MS1 run on Co3Si (#221), in the ferromagnetic phase finished: net magnetic moment μ = 0.85 μ_B/atom
PBEsol+D3(BJ) run on SnRb2Cl4I2 (#139) finished: calculated bandgap energy = 0.95 eV
PET-OMat-S (machine-learned potential) run on Sn3Y2Si2 (#12) finished: B_0 = 57 GPa
HSE12 run on As2SO2 (#5), biaxially strained by +4.5% in the (001) plane, cell otherwise fixed finished: calculated bandgap energy = 3.94 eV
r2SCAN meta-GGA run on Sc5BiSe4 (Immm) finished: cell length a = 3.942 Å, b-axis length = 5.600 Å, unit cell dimension c = 19.68 Å, calculated density = 5.730 g/cm^3, mean nearest-neighbor separation = 2.739 Å
DFT (PBEsol) run on KAsHf2O6 (Amm2) finished: m_e* = 1.15 m_0
PBEsol+DMFT run on VTiHf2O8 (#59) finished: largest local d moment surviving at long times in the paramagnet = 0.982 μ_B, max. instantaneous d moment = 1.527 μ_B
MACE-MPA-0 (machine-learned potential) run on InAu2Sm2 (#65) finished: formation enthalpy = -0.75 eV atom⁻¹
HSE06 hybrid DFT run on Au2CuIn (I4/mmm) finished: electronic DOS in a window of about ±0.2 eV centered on the Fermi energy = 0.226 states/eV per atom, average electron speed at the Fermi level = 16.12 10⁵ m/s
r2SCAN meta-GGA run on Ba2VO3H (Immm), at 6 GPa finished: net magnetic moment μ = 0.00 μ_B/atom
r2SCAN meta-GGA run on RbCoO2 (P63/mmc) finished: formation enthalpy = -1.29 eV atom⁻¹
r2SCAN meta-GGA run on Ru3Nb2Ti3 (#65) finished: mean atomic volume = 15.4 Å3/atom
PET-MAD-S 1.6+D3(BJ) (machine-learned potential) run on CaAgTeI (R-3m) finished: G_H = 10.47 GPa, polycrystalline Young's modulus (Hill) = 27.43 GPa, single-crystal elastic constant C11 = 48.85 GPa, single-crystal elastic constant C12 = 21.17 GPa, single-crystal elastic constant C13 = 14.07 GPa, single-crystal elastic constant C33 = 29.48 GPa
HSE06 hybrid DFT run on Cu3SbSe4 (I-42m), +1% uniaxial strain along [001] finished: calculated bandgap energy = 0.00 eV [measured: unstrained Cu3SbSe4 (I-42m): band gap 0.31 eV (300 K, reported gaps scatter widely, probably defects, absorption)]
DFT (PBEsol) run on Al7Mo6 (#166) finished: single-crystal elastic constant C33 = 375.9 GPa, single-crystal elastic constant C44 = 82.00 GPa, ν_VRH = 0.260, aggregate compressional wave velocity V_P = 6.912 km s⁻¹, S-wave velocity of the polycrystalline material = 3.937 km s⁻¹, elastic-constant Debye temperature T_D = 532.4 K
DFT (PBEsol) run on InCuIrZr (#216) finished: mean atomic volume = 16.6 Å3/atom